Calculated properties

C dangling bond (backed by three Si, a C adatom over a second-layer C) with N in place of the C near the interface of SiO2 on the polar faces of 4H-SiC, 0.4 Å deep in amorphous SiO2 measured from interface 1, SiO2 on the (0001) Si face of 4H-SiC by HSE06 (remark: one site in one model; includes a wider rearrangement of the stack; not checked against measurements) => passivation reaction energy (negative if exothermic) exchanging atoms with N2 molecules and graphite (Fermi level at mid-gap of 4H-SiC) -0.45 eV